DFT results

Within r2SCAN, tetragonal Sc₂CoCu₂ in I4/mmm (remark: metallic, and in good metals electrons carry most of the heat) is found to have a K/μ of 1.91, a longitudinal sound velocity of 5.49 km s⁻¹, a S-wave velocity VS of 3.05 km s⁻¹, an average sound speed v_avg of 3.40 km s⁻¹, a Debye characteristic temperature of 409 K and a minimum lattice thermal conductivity of 1.1 W/(m K).
Within r2SCAN shifted to the HSE06 gap, monoclinic CaYb(CN₂)Cl₂ in Cm is found to have a refractive index (589 nm, 26° from c) of 1.85, a b-axis refractive index at 589 nm of 1.87 and a refractive index at 589 nm for light polarized at 18° to a of 2.11.
monoclinic Ag₂TcCl₄F₂ in C2/m was studied in r2SCAN+rVV10, where its net magnetic moment μ equals 0.00 μ_B/atom.
C13H15ClN2O in P21 was studied in r2SCAN+rVV10, where its linear pressure coefficient of Eg equals -92.6 meV/GPa, its calculated dE_g/d ln V equals 1.25 eV, its calculated volume deformation potential of the minimum direct band gap equals 1.25 eV and its bulk modulus B equals 13.5 GPa.
Within r2SCAN, tetragonal Na₂Ti₂Bi₂O in I4/mmm is found to have a Fermi-level density of states of 0.25 per eV per atom.
TiMnGe in Pnma was studied in r2SCAN, where its abs(CQ) for Mn equals 14.9 MHz, its highest zero-field quadrupole resonance frequency of the Mn nuclei equals 4.20 MHz, its germanium electric field gradient (Vzz) equals -2.47 ×10²¹ V/m², its electric field gradient asymmetry η at the germanium nucleus equals 0.35, its abs(CQ) for Ge equals 11.7 MHz and its highest zero-field quadrupole resonance frequency of the Ge nuclei equals 1.93 MHz.
hexagonal Zr₂TaB₆ in P6/mmm was studied in r2SCAN, where its average Zr Bader charge equals 1.64 e, its average Ta Bader charge equals 1.48 e and its average B Bader charge equals -0.79 e.
Within HSE06, rhombohedral Tl₂GeTe₃O₁₂ in R3̄m is found to have a calculated minimum direct energy gap of 3.11 eV, a calculated band gap with SOC of 2.69 eV and a calculated minimum direct band gap with spin-orbit coupling of 3.12 eV.
Within r2SCAN, La5AuAl19 in I4mm is found to have an elastic constant C11 of 112 GPa, an elastic constant C12 of 50.3 GPa, an elastic constant C13 of 62.1 GPa, an elastic constant C33 of 120 GPa, an elastic constant C44 of 35.0 GPa and an elastic constant C66 of 46.9 GPa.
Within r2SCAN+rVV10, monoclinic C₁₂H₈N₄S in C2/c is found to have a sulfur electric field gradient (Vzz) of 14.1 ×10²¹ V/m², an electric field gradient asymmetry η at the sulfur nucleus of 0.47, an abs(CQ) for S of 23.6 MHz and a highest zero-field quadrupole resonance frequency of the S nuclei of 12.2 MHz.
orthorhombic CaCu₆In₆ in Immm was studied in r2SCAN, where its average QTAIM atomic volume of Ca equals 13.7 Å³, its average QTAIM atomic volume of Cu equals 14.9 Å³ and its average QTAIM atomic volume of In equals 20.8 Å³.
Within r2SCAN, hexagonal FeNi in P6₃/mmc is found to have a Fermi-level density of states of 0.93 per eV per atom.
rhombohedral YNi₄ZnGa₂ in R3̄m was studied in r2SCAN, where its volume-normalised absorption cross-section of a small spherical particle in water over 400–700 nm equals 25 μm²/μm³ and its volume-normalised absorption cross-section of a small spherical particle in water over 700–1350 nm equals 4.8 μm²/μm³.
monoclinic La₈MgAg₂ in C2/m was studied in r2SCAN, where its ΔEf equals -0.10 eV/atom.
Within r2SCAN, tetragonal BaMg₄Sn₈ in I4/mmm is found to have a reflectance at 450 nm of 73 %, a reflectance at 550 nm of 74 %, a reflectance at 633 nm of 74 % and a reflectance at 650 nm of 74 %.
Within r2SCAN, monoclinic Ca₃Pt₄Ga₂ in C2/m is found to have a ρλ along the worst axis of 48.0 ×10⁻¹⁶ Ω m².
tetragonal ScAu₈Zn₄ in I4/mmm was studied in r2SCAN, where its ħω_p equals 5.41 eV, its square root of the mean-square Fermi velocity equals 7.78 ×10⁵ m/s, its figure of merit ρ0λ equals 14.1 ×10⁻¹⁶ Ω m², its minimum plasma frequency equals 5.15 eV, its maximum plasma energy ħω_p equals 5.88 eV and its ρ × λ (best axis) equals 11.9 ×10⁻¹⁶ Ω m².
Within r2SCAN, tetragonal V₂Fe₂Co₂GeSi in P4̄m2 is found to have a real part of the dielectric function at 633 nm of 35 and an absorptive part ε2 of the complex permittivity for 633 nm light of 43.
Within r2SCAN, orthorhombic SrCaPdAg in Amm2 is found to have an elastic constant C44 of 17.8 GPa, an elastic constant C55 of 24.4 GPa and an elastic constant C66 of 24.8 GPa.
Within r2SCAN, tetragonal Ca₆GaAl in I4/mmm is found to have a CIELAB lightness of 85, an a* of 0.00, a color parameter b* of 20 and a C* of 20.
monoclinic C₆H₈Cl₂CuN₂ in C2/m was studied in r2SCAN+rVV10 shifted to the HSE06 gap, where its refractive index (589 nm, 26° from c) equals 1.74, its refractive index at 589 nm for light polarized at 42° to a equals 1.90 and its b-axis refractive index at 589 nm equals 1.92.
Within r2SCAN + SOC, orthorhombic Ca₄N₂Se in Cmcm is found to have a r2SCAN+SOC band gap of 1.25 eV.
orthorhombic Hf₃Co in Imm2 was studied in r2SCAN, where its Co local moment equals 0.82 μB.
rhombohedral Fe₃Al₁₃ in R3c was studied in r2SCAN, where its volume-normalised absorption cross-section of a small spherical particle in water over 400–700 nm equals 8.3 μm²/μm³ and its volume-normalised absorption cross-section of a small spherical particle in water over 700–1350 nm equals 3.2 μm²/μm³.